Formula  Space group  Case  Method  Nearest-neighbor distance averaged over all atoms [Å]  Separation of the film's two opposite outermost atomic planes [Å]  Closest atom–atom distance [Å]
ZnNiBe6(11-20) surface  R-3m, No. 166  9.2 Å film  r2SCAN meta-GGA  2.195  8.255  2.154
tetragonal GeP  I4mm  (110) surface, 7.5 Å film  r2SCAN meta-GGA  2.369  5.039  2.359